DFT results

Q: What does r2SCAN give for interstitial H in amorphous In-Ga-Zn oxide (In:Ga:Zn = 2:2:1) (charge +1, as a hydroxyl whose O is bonded to Ga at 1.86 Å, In at 2.09 Å, with the next O 1.44 Å from H) (remark: a learned potential made the glass; this method's wavenumbers just missed their lab check)?
A: The harmonic vibrational frequency of the O-H stretch is 2375 cm^-1, the d(O–H) is 1.034 Å and the net charge on H by Bader partitioning is 0.64 e.

Q: What does r2SCAN give for interstitial H in loosely packed, low-density amorphous InGaZnO4 (4.75 g/cm³) (charge +1 (hydroxyl), O–Zn bond lengths 2.05 and 2.24 Å, O–In 2.26 Å, H to next O 2.66 Å) (remark: a learned potential made the glass; this method's wavenumbers just missed their lab check)?
A: The harmonic vibrational frequency of the O-H stretch is 3753 cm^-1, the d(O–H) is 0.967 Å and the net charge on H by Bader partitioning is 0.58 e.

Q: What does r2SCAN give for H_i defect in amorphous In-Ga-Zn oxide, cation ratio In:Ga:Zn = 1:3:6 (q = +1, hydroxyl site: O coordinated by Zn (1.94 Å), Zn (1.99 Å), Zn (2.07 Å), next O 1.77 Å away from H) (remark: a learned potential made the glass; this method's wavenumbers just missed their lab check)?
A: The harmonic vibrational frequency of the O-H stretch is 3216 cm^-1, the d(O–H) is 0.991 Å and the net charge on H by Bader partitioning is 0.62 e.

Task: estimate the r2SCAN result for interstitial H in amorphous In-Zn oxide (In:Zn = 1:2) (charge +1, as a hydroxyl whose O is bonded to Zn at 1.97 Å, Zn at 2.02 Å, Zn at 2.19 Å, with the next O 2.63 Å from H) (remark: a learned potential made the glass; this method's wavenumbers just missed their lab check).
Answer: harmonic vibrational frequency of the O-H stretch 3695 cm^-1, d(O–H) 0.969 Å and net charge on H by Bader partitioning 0.57 e

Task: estimate the r2SCAN result for H_i defect in amorphous In-Ga-Zn oxide, cation ratio In:Ga:Zn = 2:1:2 (in charge state +1, bonded as H–O(In)2 with O–In distances 2.14, 2.14 Å, next O 1.79 Å from H) (remark: a learned potential made the glass; this method's wavenumbers just missed their lab check).
Answer: harmonic vibrational frequency of the O-H stretch 3394 cm^-1, d(O–H) 0.982 Å and net charge on H by Bader partitioning 0.60 e

Q: What does r2SCAN give for H_i defect in amorphous In-Ga-Zn oxide, cation ratio In:Ga:Zn = 1:1:2 (+1 charge state, hydroxyl O coordinated to In (2.17 Å), Zn (2.26 Å) and In (2.27 Å), H 2.19 Å from its second-nearest O) (remark: a learned potential made the glass; this method's wavenumbers just missed their lab check)?
A: The harmonic vibrational frequency of the O-H stretch is 3635 cm^-1, the d(O–H) is 0.971 Å and the net charge on H by Bader partitioning is 0.56 e.